Simulation summary

At the r2SCAN level, a substitutional B impurity at the Si site adjacent to H at an interstitial site in 4H-SiC (ground-state configuration in each charge state) (remark: not checked against measurements) shows a relaxation volume (charge -1, Fermi level at the valence band top) of -0.5 Å³, a relaxation volume (charge -1, Fermi level at the conduction band bottom) of -0.8 Å³, a slope of the formation energy with tensile biaxial strain in the (001) plane (charge -1, Fermi level at the valence band top) of 204 meV/% and a slope of the formation energy with tensile strain under uniaxial stress along [100] (charge -1, Fermi level at the valence band top) of 82 meV/%.
According to r2SCAN, a substitutional Sc impurity at the Ga site adjacent to a Ga vacancy in β-Ga<sub>2</sub>O<sub>3</sub> (space group C2/m) (lowest-energy structure on the migration pathway) (remark: depends on the cell's size; a rival form or path lies close; not checked against measurements) has a relaxation volume (charge -3, Fermi level at the valence band top) of 8.8 Å³ and a relaxation volume (charge -3, Fermi level at the conduction band bottom) of -12.9 Å³.